Crystal & Space group & Method & Remark & Result \\
\hline
Pd$_5$Si(110) & C2/m, no. 12 & r2SCAN meta-GGA & - & specific surface energy 1.48 J/m² \\
RhBaP(110) & P2$_1$3, no. 198 & r2SCAN meta-GGA & - & specific surface energy 0.90 J/m² \\
HfMnSr$_2$O$_6$ & I4/m, no. 87 & r2SCAN meta-GGA & without LO-TO splitting & highest phonon wavenumber at q = 0 (without LO–TO splitting) 828 cm⁻¹ \\
CdSbS$_2$Br & C2/m, no. 12 & the Bethe-Salpeter equation for an X-ray absorption spectrum (on r²SCAN's bands) & at one of S's 2 sites & BSE absorption cross-section at the first S K-edge peak 0.36 Mb \\
NdSb$_2$(101) & Cmce, no. 64 & r²SCAN+rVV10 & - & specific surface energy 0.82 J/m² \\
SnCrKS$_4$(11$\bar{2}$) & Pm, no. 6 & r2SCAN meta-GGA & - & specific surface energy 0.35 J/m² \\
ZnMg$_8$N$_6$ & P6$_3$/mcm, no. 193 & derived from AMSET without the carriers' screening of phonons (r²SCAN's bands fitted to HSE06's, with spin-orbit coupling), and from the phonons' Boltzmann equation (r²SCAN) & - & ZT_max (p-type, T = 900 K, κ$_{ph}$ scaled from 300 K) 0.206 \\
GaAgTeSe & Cc, no. 9 & r²SCAN+rVV10 & - & aa component of the lattice thermal conductivity tensor at room temperature (BTE with r2SCAN force constants) 0.95 W m⁻¹ K⁻¹; lattice thermal cond. κ$_{latt}$ ∥ b (T = 300 K, r2SCAN, Boltzmann eq.) 0.87 W m⁻¹ K⁻¹; c-axis lattice thermal conductivity at room temperature from the Boltzmann transport equation with r2SCAN 0.95 W m⁻¹ K⁻¹; Λ$_{50}$ at room temperature (phonon BTE, r2SCAN) 12.7 nm; mean κ$_{lat}$ at room temperature with no phonon–isotope scattering (r2SCAN phonon BTE) 0.93 W m⁻¹ K⁻¹; 4ph scattering rate Γ$_{4ph}$ normalised by the total rate for heat-carrying modes at room temperature (BTE with r2SCAN force constants) 25.7 % \\